DFT results

crystal & case & functional & remark & result \\
\hline
conversion of adsorbed CH₃CC and adsorbed oxygen into adsorbed CH₂CC and adsorbed OH on Co(0001) & - & harmonic transition-state theory on rev-vdW-DF2 & this method missed its lab check on barriers & log10 of the forward rate constant in s⁻¹ at 200 °C, per site at unit coverages -0.4; log10 of the forward rate constant in s⁻¹ at 300 °C, per site at unit coverages 1.9; log10 of the forward rate constant in s⁻¹ at 400 °C, per site at unit coverages 3.6; log10 of the reverse reaction rate per site in s⁻¹ at unit coverages and 300 °C 6.5 \\
Mo(cyclo-CCHCHCHCH)(CH₂CHCH₂)(CO)₂* → Mo(CH₂CHCH₂)(CO)₂* + cyclo-CCHCHCHCH* on Mo(321) & - & harmonic transition-state theory on optB88-vdW//rev-vdW-DF2 & the same calculation in rev-vdW-DF2 missed its lab check on barriers; the saddle has no imaginary mode on a rigid slab & log10 of the forward rate coefficient in s⁻¹ at 200 °C 7.2; log10 of the forward rate coefficient in s⁻¹ at 300 °C 8.3; log10 of the forward rate coefficient in s⁻¹ at 400 °C 9.0; log10 of the reverse reaction rate per site in s⁻¹ at unit coverages and 300 °C -0.1 \\
surface reaction O₂(ad) → 2 O(ad) on Rh(111) with coadsorbed cyclopentadienyl at 1.9 nm⁻² & 1.57 nm² surface supercell & harmonic transition-state theory on optB88-vdW//rev-vdW-DF2 & the same calculation in rev-vdW-DF2 missed its lab check on clean surfaces' barriers & log10 of the forward rate coefficient in s⁻¹ at 200 °C 12.6; log10 of the forward rate coefficient in s⁻¹ at 300 °C 12.6; log10 of the forward rate coefficient in s⁻¹ at 400 °C 12.7; log10 of the reverse reaction rate per site in s⁻¹ at unit coverages and 300 °C -9.1 \\
conversion of adsorbed N₂H₄ and adsorbed oxygen into adsorbed NH₂NH and adsorbed OH on W(110) & - & harmonic transition-state theory on r²SCAN+rVV10//rev-vdW-DF2 & the same calculation in rev-vdW-DF2 missed its lab check on barriers; the barrier may be too low, as DFT didn't follow the whole path & log10 of the forward rate constant in s⁻¹ at 200 °C, per site at unit coverages 6.7; log10 of the forward rate constant in s⁻¹ at 300 °C, per site at unit coverages 7.7; log10 of the forward rate constant in s⁻¹ at 400 °C, per site at unit coverages 8.5; log10 of the reverse reaction rate per site in s⁻¹ at unit coverages and 300 °C 7.1 \\
SiHBr₃(a) → SiHBr₂(a) + Br(a) on the Si-terminated (112) face of the tetragonal polymorph of WSi₂ & - & harmonic transition-state theory on RPBE//rev-vdW-DF2 & the reactant is unbound in this method, so this means little & log10 of the forward rate coefficient in s⁻¹ at 200 °C 7.3; log10 of the forward rate coefficient in s⁻¹ at 300 °C 8.2; log10 of the forward rate coefficient in s⁻¹ at 400 °C 8.9 \\
Mo(HCl)(NH₂)Cl_ads → Mo(NH₂)Cl_ads + HCl_ads on Mo₂N(001) (β phase, Mo/N surface termination) & - & harmonic transition-state theory on r²SCAN+rVV10//rev-vdW-DF2 & the same calculation in rev-vdW-DF2 missed its lab check on barriers; only an estimate, as no saddle converged & log10 of the forward rate coefficient in s⁻¹ at 200 °C 11.2; log10 of the forward rate coefficient in s⁻¹ at 300 °C 11.4; log10 of the forward rate coefficient in s⁻¹ at 400 °C 11.6 \\
Al(CH₃CH(CH₂)CH₃)Cp* → Al(CH₃CH(CH₂)CH₃)* + Cp* on Al/Rh-terminated RhAl(110) (* = adsorbed) & - & harmonic transition-state theory on RPBE//rev-vdW-DF2 & - & log10 of the forward rate coefficient in s⁻¹ at 200 °C 11.7; log10 of the forward rate coefficient in s⁻¹ at 300 °C 12.0; log10 of the forward rate coefficient in s⁻¹ at 400 °C 12.3; log10 of the reverse reaction rate per site in s⁻¹ at unit coverages and 300 °C 8.3 \\
reaction cyclo[C(CH2CH3)CH2CH2CHCH]* → EtCpH* + H* on Si-terminated NiSi2(111) & EtCpH: 1-ethylcyclopentadiene & harmonic transition-state theory on RPBE//rev-vdW-DF2 & the barrier may be too low, as DFT didn't follow the whole path & log10 of the forward rate coefficient in s⁻¹ at 200 °C -0.3; log10 of the forward rate coefficient in s⁻¹ at 300 °C 1.9; log10 of the forward rate coefficient in s⁻¹ at 400 °C 3.6; log10 of the reverse reaction rate per site in s⁻¹ at unit coverages and 300 °C 5.7 \\
reaction Ti(CH₃)(NH)Cl₃* + H* → Ti(NH)Cl₃* + CH₄* on the N/Ti-terminated TiN(100) surface & - & harmonic transition-state theory on RPBE//rev-vdW-DF2 & - & log10 of the forward rate constant in s⁻¹ at 200 °C, per site at unit coverages 0.0; log10 of the forward rate constant in s⁻¹ at 300 °C, per site at unit coverages 2.1; log10 of the forward rate constant in s⁻¹ at 400 °C, per site at unit coverages 3.5; log10 of the reverse reaction rate per site in s⁻¹ at unit coverages and 300 °C -11.5 \\
the reaction AlCpI2* → AlCpI* + I* on Al-terminated Al3Ti(110) & - & harmonic transition-state theory on r²SCAN+rVV10//rev-vdW-DF2 & the same calculation in rev-vdW-DF2 missed its lab check on barriers; no saddle was found on the path & log10 of the forward rate coefficient in s⁻¹ at 200 °C 13.0; log10 of the forward rate coefficient in s⁻¹ at 300 °C 13.1; log10 of the forward rate coefficient in s⁻¹ at 400 °C 13.1; log10 of the reverse reaction rate per site in s⁻¹ at unit coverages and 300 °C 13.0; log10 of the reaction probability per incident gas molecule at 300 °C 0.0 \\
splitting of surface-bound N₂H₄ into 2 surface-bound NH₂ fragments on the (0001) face of ruthenium already carrying 5.9 NH per square nanometer & 1.02 nm² surface supercell & harmonic transition-state theory on r²SCAN+rVV10//rev-vdW-DF2 & the same calculation in rev-vdW-DF2 missed its lab check on clean surfaces' barriers & log10 of the forward rate coefficient in s⁻¹ at 200 °C 9.6; log10 of the forward rate coefficient in s⁻¹ at 300 °C 10.2; log10 of the forward rate coefficient in s⁻¹ at 400 °C 10.7 \\
SiH₂CH₃(a) → SiHCH₃(a) + H(a) step on the C49-TiSi₂(021) slab terminated by Si (bulk cell with a < c < b) & - & harmonic transition-state theory on r²SCAN+rVV10//rev-vdW-DF2 & the same calculation in rev-vdW-DF2 missed its lab check on barriers & log10 of the forward rate coefficient in s⁻¹ at 200 °C 9.1; log10 of the forward rate coefficient in s⁻¹ at 300 °C 9.8; log10 of the forward rate coefficient in s⁻¹ at 400 °C 10.2; log10 of the reverse reaction rate per site in s⁻¹ at unit coverages and 300 °C 7.7 \\
reaction SiI* → I* + Si* on Ni/Si-terminated NiSi(010) (axes b < a < c) & - & harmonic transition-state theory on r²SCAN+rVV10//rev-vdW-DF2 & the same calculation in rev-vdW-DF2 missed its lab check on barriers; the saddle is mainly another motion than the bond's breaking & log10 of the forward rate coefficient in s⁻¹ at 200 °C 8.6; log10 of the forward rate coefficient in s⁻¹ at 300 °C 9.3; log10 of the forward rate coefficient in s⁻¹ at 400 °C 9.8; log10 of the reverse reaction rate per site in s⁻¹ at unit coverages and 300 °C 6.9 \\
the reaction HCO* → CH* + O* on Si-terminated MnP-type RhSi(011) (axes b < a < c) & - & harmonic transition-state theory on RPBE//rev-vdW-DF2 & - & log10 of the forward rate coefficient in s⁻¹ at 200 °C 0.3; log10 of the forward rate coefficient in s⁻¹ at 300 °C 2.6; log10 of the forward rate coefficient in s⁻¹ at 400 °C 4.2; log10 of the reverse reaction rate per site in s⁻¹ at unit coverages and 300 °C 7.9 \\
decomposition CH₃Cl* → CH₃* + Cl* over Si-terminated PtSi(011), indexed with b < a < c & - & harmonic transition-state theory on rev-vdW-DF2 & this method missed its lab check on barriers & log10 of the forward rate coefficient in s⁻¹ at 200 °C 7.6; log10 of the forward rate coefficient in s⁻¹ at 300 °C 8.4; log10 of the forward rate coefficient in s⁻¹ at 400 °C 9.1; log10 of the reverse reaction rate per site in s⁻¹ at unit coverages and 300 °C -13.7; log10 of the reaction probability per incident gas molecule at 300 °C -3.6 \\
the reaction Co(Me-amd)* → Co(CH3NC(CH3)NCH2)* + H* on Co/Si-terminated CoSi2(110) & Me-amd: N,N'-dimethylacetamidinate & harmonic transition-state theory on r²SCAN+rVV10//rev-vdW-DF2 & the same calculation in rev-vdW-DF2 missed its lab check on barriers & log10 of the forward rate coefficient in s⁻¹ at 200 °C 6.0; log10 of the forward rate coefficient in s⁻¹ at 300 °C 7.2; log10 of the forward rate coefficient in s⁻¹ at 400 °C 8.0; log10 of the reverse reaction rate per site in s⁻¹ at unit coverages and 300 °C 6.2 \\